Simulation summary

Bi2WLu6 in P-62m by r²SCAN -> formation energy E_f of the most favorable swap defect between two different elements 2.68 eV
IrY3O6 in R-3, Mg interstitial by the study of a defect (r2SCAN, against HSE06's band edges) -> energy of formation of the defect with the Fermi energy at the gap centre, in the growth limit that favours it 3.21 eV, midgap interstitial formation energy E_form relative to the elemental phase -1.24 eV